Li3AlSb2 (Cmce), (111) facet; r2SCAN+rVV10; specific surface energy 0.61 J m⁻²
InS (Cm); r2SCAN+rVV10; enthalpy of formation -0.67 eV per atom [experimental value: InS (Pnnm): formation enthalpy -32 kcal/mol (298 K)]
Ge2MoO6 (P42/mnm); r2SCAN+U; net magnetic moment μ 0.00 μ_B/atom
CoGa2Al (Cmcm); r2SCAN meta-GGA; mean formation energy of a set of vacancies 0.76 eV
Li3Ti3Ta5Co8Si8 (Amm2); r2SCAN meta-GGA; net magnetic moment μ 0.00 μ_B/atom
HfCu (Cmcm); r2SCAN meta-GGA; enthalpy of formation -0.13 eV per atom
Mg31SnTe24S8 (Cm); HSEsol; enthalpy of formation -1.09 eV per atom
Si5As3H (P-3m1); r2SCAN meta-GGA; ρ_calc 3.02 g/cm3; decomposition energy (negative if stable) 32 meV per atom; cohesive energy Ec 3.86 eV per atom
ordered LiIn0.5Ga0.5SiTeSe3 (P1); r2SCAN+rVV10; volume per atom 26.3 A^3/atom
Sr2CaO3 (P-3m1); an optimally tuned hybrid with spin-orbit coupling; calculated energy band gap 5.81 eV
Cr5Al8 (I4/m); r2SCAN meta-GGA; bulk modulus K 95 GPa
Ca3PI3 (I4132); an estimate of Ce³⁺'s light (r2SCAN+U ΔSCF and a learned potential's force constants, scaled to measurement); predicted energy of the 5d–4f luminescence of Ce³⁺ 2.41 eV
NaGeSi2BO8 (P-1); r2SCAN+rVV10; net magnetic moment μ 0.00 μ_B/atom
Lu7CdW4O24 (P1); r2SCAN+U; ρ_calc 9.45 g/cm3; electronic density of states at the Fermi level N(EF) 0.452 per eV per atom
GaSbO4 (P21/c); the study of doping limits (r2SCAN, against HSE06's band edges); EF − EV at the p-type doping limit 1.75 eV
ZnSiN2 (P-42c); HSE06 hybrid DFT; volume per atom 10.2 A^3/atom
CaGaAlSiN4 (P31); r2SCAN meta-GGA; enthalpy of formation -1.24 eV per atom
Ti3Os5Ge2 (R-3m), (11-23) surface; r2SCAN meta-GGA (remark: may be polar); specific surface energy 2.89 J m⁻²
Ti2Al5Ge (Cmmm); r2SCAN meta-GGA; shear modulus G 97 GPa; E 229 GPa
CaIr2Si2 (Pnma), (102) surface; r2SCAN meta-GGA; specific surface energy 1.50 J m⁻²
Li2UN2 (P-3m1); r2SCAN+D4 (remark: the magnetic order is undecided); net magnetic moment μ 0.00 μ_B/atom
NaHf2Ta2Al13Si (P4/nmm); r2SCAN meta-GGA; degree of flatness of the equilibrium particle shape 6.09; weighted surface energy γ̄ (Wulff shape) 0.59 J m⁻²; formation energy at a particle size of 5 nm -0.221 eV per atom
BaCuSi (P213), (100) facet; GGA-PBEsol; specific surface energy 0.85 J m⁻²
Pb2Sc4N3 (P-3m1); r2SCAN meta-GGA; volume per atom 16.7 A^3/atom